Calculated properties

silica (Ibam), uniaxial strain ε = -3.6% along [100] by HSE06 -> theoretical band-gap energy 7.7 eV; vs lab value: unstrained SiO2 (phase not stated): band gap 9.0 eV (300 K)
YNi6P4 (P-6m2) by r²SCAN -> theoretical band-gap energy 0.0 eV
Mg2ZrS3O (Cm) by PBEsol -> mean atomic volume 21 Å³/atom
CsAgOsO4 (I-4) by r²SCAN -> ΔHf -1.0 eV/atom